Calculated properties

We ran r²SCAN-D4//ωB97X-D3(BJ) on the reactant complex of the gas-phase oxidative addition Rh(acac) + CH3OH → RhH(CH3O)(acac) (triplet; acac: acetylacetonate) (remark: not checked against measurements; a ground state's spin is unsure) and found that its ΔH(298 K) relative to separated reactants is -79.3 kJ mol⁻¹.
We ran ωB97M-V//ωB97X-D3(BJ) on the reactant complex of the gas-phase reaction Si(CH3)3(NHSi(CH3)3) + Si(NH2)4 → Si(CH3)3(NHSi(NH2)3) + Si(CH3)3(NH2) (singlet; second reactant: a molecular model of an amino group; surface modeled: silicon nitride) (remark: not checked against measurements) and found that its ΔH(298 K) relative to separated reactants is -26.9 kJ mol⁻¹.
When the MoOF₄···Si(OH)(OSiH₃)₃ pre-reactive complex leading to Mo(OSi(OSiH₃)₃)(OH)F₄ in the gas phase (singlet; second reactant: a molecular model of a lone silanol; surface modeled: silica) is calculated with PBE0-D3(BJ)//ωB97X-D3(BJ) (remark: not checked against measurements), the ΔH(298 K) relative to separated reactants is -27.2 kJ mol⁻¹.
When the reactant complex of the gas-phase ligand exchange In(CH3)3 + Zn(C2H5)2 → In(C2H5)(CH3)2 + Zn(C2H5)(CH3) (singlet) is calculated with PW6B95-D3(BJ)//ωB97X-D3(BJ) (remark: not checked against measurements), the ΔH(298 K) relative to separated reactants is -28.5 kJ mol⁻¹.